crystal	symmetry	case	functional	result
alpha-quartz SiO2	P3221	interstitial H next to interstitial O, charge +1, C1 symmetry, atom: the defect's H, with 1 O as neighbours	DFT-r2SCAN	on-site force constant along the stiffest axis (all other atoms fixed) 34.2 eV/Å²; on-site IFC (intermediate axis, other atoms fixed) 7.88 eV/Å²; smallest eigenvalue of the on-site force-constant matrix with all other atoms held fixed 1.73 eV/Å²; decrease in harmonic zero-point energy on replacing hydrogen with deuterium 91 meV
diamond cubic Si	-	C substitutional adjacent to a N substitutional, charge -1, C3v symmetry, atom: the defect's C, with 3 Si as neighbours	DFT-r2SCAN	on-site force constant along the stiffest axis (all other atoms fixed) 22.8 eV/Å²; on-site IFC (intermediate axis, other atoms fixed) 22.3 eV/Å²; smallest eigenvalue of the on-site force-constant matrix with all other atoms held fixed 4.89 eV/Å²